Simulation summary

* CeNiGa$_2$(131) surface (Cmcm): RPBE non-dissociative N$_2$ adsorption energy with the RPBE functional -0.30 eV
* LaAuSi(112) surface (I4$_1$md): RPBE non-dissociative N$_2$ adsorption energy with the RPBE functional -0.16 eV
* Ru$_5$Ir$_3$B$_4$(0001) surface (P$\bar{6}$m2): RPBE non-dissociative N$_2$ adsorption energy with the RPBE functional -0.34 eV
* Th$_2$Os$_2$Pb(010) surface (Cmmm): RPBE non-dissociative N$_2$ adsorption energy with the RPBE functional -0.64 eV
* LaIrSi(110) surface (P2$_1$3): RPBE non-dissociative N$_2$ adsorption energy with the RPBE functional -0.45 eV, DFT-RPBE energy of side-by-side N$_2$ dissociation products -0.57 eV
* LaNiIn(11$\bar{2}$1) surface (P$\bar{6}$2m): RPBE non-dissociative N$_2$ adsorption energy with the RPBE functional -0.43 eV
* LaDyNi$_4$(100) surface (F$\bar{4}$3m): RPBE non-dissociative N$_2$ adsorption energy with the RPBE functional -0.56 eV
* CaLaPdGa(001) surface (Amm2): RPBE non-dissociative N$_2$ adsorption energy with the RPBE functional -0.36 eV